compound; space group; functional; result
Zn6S3SeTe2; Cm, No. 8; PET-MAD-S 1.6 (machine-learned potential); "VRH shear modulus G 29.26 GPa; Young's modulus (Voigt–Reuss–Hill average) 75.71 GPa; isotropic Poisson ratio (VRH) 0.294; longitudinal sound speed in the polycrystalline material 4.497 km s⁻¹; aggregate shear-wave velocity V_S 2.430 km s⁻¹; Debye temperature from elastic wave velocities 284.1 K"
CeNiSi; P63/mmc, No. 194; PET-OMat-S (machine-learned potential); "VRH shear modulus G 31.89 GPa; Young's modulus (Voigt–Reuss–Hill average) 86.37 GPa; C11 155.9 GPa; C12 100.5 GPa; C13 70.82 GPa; C33 115.4 GPa"